Computed values

* AlLaO₃ [C2/c]: r²SCAN + SOC spin-splitting energy ΔE (VB) 0.00 meV, valence-band linear Rashba/Dresselhaus spin-splitting coefficient 0.00 eV Å, spin splitting of the conduction band 0.00 meV, conduction-band spin-splitting coefficient α 0.00 eV Å